When CaPd2Si (space group Pnma) is calculated with r²SCAN, the magnitude of C_Q(Pd) is 113 MHz, the max. NQR freq. (Pd) is 30.9 MHz, the electric field gradient (EFG) V_zz at silicon nuclei is 1.84 ×10²¹ V/m² and the η_Q(Si) is 0.04.
When LiMgP (space group Pnma) is calculated with r²SCAN, the Mg–P nearest-neighbor distance is 2.55 angstrom and the Li–P nearest-neighbor distance is 2.60 angstrom.